1. K$_{4}$GeO$_{3}$(NH$_{2}$)$_{2}$ in P2$_{1}$/c, monoclinic: DFT-r2SCAN band gap pressure coefficient 164 meV/GPa, calculated band-gap deformation potential dE_g/d ln V -4.35 eV, calculated direct-gap volume deformation potential a$_{V}$ -4.48 eV, hydrostatic bulk modulus 26.5 GPa
2. Ba3DyRu2O9 in P6_3/mmc, No. 194: DFT-r2SCAN (remark: 4f levels left out; 4f moments left out) band gap pressure coefficient 17.1 meV/GPa, calculated band-gap deformation potential dE_g/d ln V -2.27 eV, log-log slope of magnetic moment versus volume 0.14, hydrostatic bulk modulus 132 GPa
3. C$_{14}$H$_{11}$N$_{5}$ in P$\bar{1}$, triclinic: r²SCAN+rVV10 band gap pressure coefficient -122 meV/GPa, calculated band-gap deformation potential dE_g/d ln V 1.53 eV, calculated direct-gap volume deformation potential a$_{V}$ 1.35 eV, hydrostatic bulk modulus 12.6 GPa
4. CaTa2O6 in P42/mnm: DFT-r2SCAN band gap pressure coefficient 23.5 meV/GPa, calculated band-gap deformation potential dE_g/d ln V -4.46 eV, calculated direct-gap volume deformation potential a$_{V}$ -4.46 eV, hydrostatic bulk modulus 189 GPa
5. SrCu2F11 in I4/mcm: DFT-r2SCAN band gap pressure coefficient -3.5 meV/GPa, calculated band-gap deformation potential dE_g/d ln V 0.10 eV, calculated direct-gap volume deformation potential a$_{V}$ 0.08 eV, log-log slope of magnetic moment versus volume -1.14, hydrostatic bulk modulus 27.5 GPa
6. SrCaZnF$_{6}$ in P$\bar{3}$1c, trigonal: DFT-r2SCAN band gap pressure coefficient 27.6 meV/GPa, calculated band-gap deformation potential dE_g/d ln V -1.72 eV, calculated direct-gap volume deformation potential a$_{V}$ -1.72 eV, hydrostatic bulk modulus 62.6 GPa
7. AuInGeS3 in Cmcm: DFT-r2SCAN band gap pressure coefficient -80.3 meV/GPa, calculated band-gap deformation potential dE_g/d ln V 3.77 eV, calculated direct-gap volume deformation potential a$_{V}$ 3.68 eV, hydrostatic bulk modulus 46.9 GPa
8. Pr$_{3}$Si$_{2}$O$_{8}$Cl in C2/c, monoclinic: DFT-r2SCAN (remark: 4f levels left out) band gap pressure coefficient 41.0 meV/GPa, calculated band-gap deformation potential dE_g/d ln V -4.58 eV, calculated direct-gap volume deformation potential a$_{V}$ -4.58 eV, hydrostatic bulk modulus 112 GPa
9. orthorhombic V$_{2}$O$_{5}$ in Pmmn, orthorhombic: r²SCAN+rVV10 band gap pressure coefficient -92.0 meV/GPa, calculated band-gap deformation potential dE_g/d ln V 4.40 eV, calculated direct-gap volume deformation potential a$_{V}$ 2.40 eV, hydrostatic bulk modulus 47.8 GPa [measured: bulk modulus 50 GPa]
10. BaPr$_{2}$MnS$_{5}$ in I4/mcm, tetragonal: DFT-r2SCAN (remark: 4f levels left out; 4f moments left out) band gap pressure coefficient -43.2 meV/GPa, calculated band-gap deformation potential dE_g/d ln V 2.67 eV, calculated direct-gap volume deformation potential a$_{V}$ 1.81 eV, log-log slope of magnetic moment versus volume 0.09, hydrostatic bulk modulus 61.9 GPa
11. Ca$_{2}$CuO$_{3}$ in Immm, orthorhombic: DFT-r2SCAN band gap pressure coefficient -1.0 meV/GPa, calculated band-gap deformation potential dE_g/d ln V 0.12 eV, calculated direct-gap volume deformation potential a$_{V}$ -0.10 eV, log-log slope of magnetic moment versus volume 0.19, hydrostatic bulk modulus 120 GPa
12. Ba$_{4}$ZrRu$_{3}$O$_{12}$ in R$\bar{3}$m, rhombohedral: DFT-r2SCAN band gap pressure coefficient -11.6 meV/GPa, calculated band-gap deformation potential dE_g/d ln V 1.52 eV, calculated direct-gap volume deformation potential a$_{V}$ 1.39 eV, log-log slope of magnetic moment versus volume 0.63, hydrostatic bulk modulus 131 GPa
13. Cu$_{3}$(PO$_{4}$)F$_{3}$ in R3, rhombohedral: DFT-r2SCAN band gap pressure coefficient 14.7 meV/GPa, calculated band-gap deformation potential dE_g/d ln V -0.62 eV, calculated direct-gap volume deformation potential a$_{V}$ -1.20 eV, log-log slope of magnetic moment versus volume -0.04, hydrostatic bulk modulus 42.3 GPa
14. Zn2GaO2N in Cmc21: DFT-r2SCAN band gap pressure coefficient 19.3 meV/GPa, calculated band-gap deformation potential dE_g/d ln V -3.08 eV, calculated direct-gap volume deformation potential a$_{V}$ -3.08 eV, hydrostatic bulk modulus 160 GPa
15. Pb$_{2}$PdBr$_{6}$ in P2$_{1}$/c, monoclinic: r²SCAN+rVV10 band gap pressure coefficient -34.0 meV/GPa, calculated band-gap deformation potential dE_g/d ln V 0.93 eV, calculated direct-gap volume deformation potential a$_{V}$ 0.95 eV, hydrostatic bulk modulus 27.4 GPa
16. CuFe2(AsO4)2(OH)2 in P-1: r²SCAN+U band gap pressure coefficient -28.9 meV/GPa, calculated band-gap deformation potential dE_g/d ln V 1.91 eV, log-log slope of magnetic moment versus volume 0.00, hydrostatic bulk modulus 65.9 GPa